Calculated properties

Q: What does B2GP-PLYP-D3(BJ)//ωB97X-D3(BJ) give for the gas-phase dissociative electron attachment e⁻ + AlMe2(OEt) → AlMe2⁻ + OEt (remark: not checked against measurements; a structure keeps a stray imaginary mode)?
A: The thermodynamic threshold energy at 0 K is 4.20 eV.

Q: What does ωB97M-V//ωB97X-D3(BJ) give for the gas-phase dissociative ionization e⁻ + SnMe3(O2CH) → SnMe2(O2CH)⁺ + CH3 + 2 e⁻ (remark: not checked against measurements)?
A: The thermodynamic threshold energy at 0 K is 9.12 eV.

Q: What does CCSD(T)//ωB97X-D3(BJ) give for the gas-phase dissociative ionization e⁻ + BMe2(OH) → BMe2 + OH⁺ + 2 e⁻ (remark: not checked against measurements)?
A: The thermodynamic threshold energy at 0 K is 19.32 eV.

Task: estimate the PBE0-D3(BJ)//ωB97X-D3(BJ) result for gas-phase negative ion formation via e⁻ + CF<sub>3</sub>O → COF<sub>2</sub> + F⁻ (parent molecule: trifluoromethoxy radical) (remark: not checked against measurements).
Answer: thermodynamic threshold energy at 0 K -2.09 eV

Task: estimate the CCSD(T)//ωB97X-D3(BJ) result for the electron-impact fragmentation of Si<sub>2</sub>H<sub>3</sub> gas into the cation SiHSiH⁺ and the atomic anion H⁻ (parent molecule: disilenyl radical) (remark: not checked against measurements).
Answer: thermodynamic threshold energy at 0 K 9.55 eV

Task: estimate the ωB97M-V//ωB97X-D3(BJ) result for the gas-phase dissociative ionization e⁻ + NBr2 → NBr + Br⁺ + 2 e⁻ (remark: not checked against measurements).
Answer: thermodynamic threshold energy at 0 K 13.20 eV

Task: estimate the r2SCAN-D4//ωB97X-D3(BJ) result for the gas-phase electron-impact dissociative ionization e + ZrBr<sub>3</sub> → ZrBr<sub>2</sub>⁺ + Br + 2e (remark: not checked against measurements).
Answer: thermodynamic threshold energy at 0 K 11.72 eV

Q: What does B2GP-PLYP-D3(BJ)//ωB97X-D3(BJ) give for the gas-phase electron-impact dissociative ionization e + SbFBr → SbBr⁺ + F + 2e (remark: not checked against measurements)?
A: The thermodynamic threshold energy at 0 K is 12.46 eV.

Q: What does CCSD(T)//ωB97X-D3(BJ) give for the capture of a free electron by vapor-phase SnH<sub>2</sub>(CF<sub>3</sub>) with dissociation to SnH<sub>2</sub>⁻ + CF<sub>3</sub> (remark: not checked against measurements)?
A: The thermodynamic threshold energy at 0 K is 0.48 eV.

Q: What does ωB97M-V//ωB97X-D3(BJ) give for dissociative electron attachment to gas-phase YCl<sub>2</sub>(NCO) forming NCO⁻ and YCl<sub>2</sub> (remark: not checked against measurements)?
A: The thermodynamic threshold energy at 0 K is 1.85 eV.

Task: estimate the r2SCAN-D4//ωB97X-D3(BJ) result for the gas-phase ion-pair formation e⁻ + Ru(allyl)Br → Ru(allyl)⁺ + Br⁻ + e⁻ (remark: not checked against measurements).
Answer: thermodynamic threshold energy at 0 K 7.04 eV

Task: estimate the PBE0-D3(BJ)//ωB97X-D3(BJ) result for the gas-phase dissociative electron attachment e⁻ + InMe3(NMe3) → InMe2(NMe3) + CH3⁻ (remark: not checked against measurements).
Answer: thermodynamic threshold energy at 0 K 2.81 eV